{"formula": "titanium tin sulfide TiSnS4", "sg": "Imma", "case": "(110) surface plane, 7.5 Å film", "xc": "r²SCAN", "remark": "doubtful: it includes the strain energy of another functional's geometry", "surface energy σ [J/m2]": 0.4}
{"formula": "Al2Ga3As4Sb", "sg": "R3m", "case": "(11-20) surface plane, 4.1 Å film", "xc": "PBEsol", "surface energy σ [J/m2]": 0.5}
{"formula": "Pd-Cu compound Pd2Cu3", "sg": "R-3m", "case": "(10-11) surface plane, 9.3 Å film", "xc": "PET-OMat-S (machine-learned potential)", "surface energy σ [J/m2]": 1.5}
{"formula": "WAlCN", "sg": "P3m1", "case": "(11-20) surface plane, 7.8 Å film", "xc": "PET-OMat-S (machine-learned potential)", "surface energy σ [J/m2]": 1.6}
{"formula": "potassium sodium iodide KNaI2", "sg": "R-3m", "case": "(11-20) surface plane, 7.1 Å film", "xc": "PBEsol", "surface energy σ [J/m2]": 0.2}
{"formula": "platinum palladium silicide PtPdSi2", "sg": "Pmn2_1", "case": "(100) surface plane, 5.3 Å film", "xc": "PBE", "remark": "doubtful: it includes the strain energy of another functional's geometry", "surface energy σ [J/m2]": 1.4}
{"formula": "Al4P3As", "sg": "R3m", "case": "(11-20) surface plane, 9.8 Å film", "xc": "SevenNet-l3i5 (machine-learned potential)", "surface energy σ [J/m2]": 0.8}
{"formula": "alpha-quartz silicon(IV) oxide", "case": "(0001) surface plane, 7.3 Å film", "measured": "SiO2 (quartz, P3121): mean surface energy 0.78 J/m² (powder)", "xc": "PBE", "remark": "doubtful: it includes the strain energy of another functional's geometry", "surface energy σ [J/m2]": 2.2}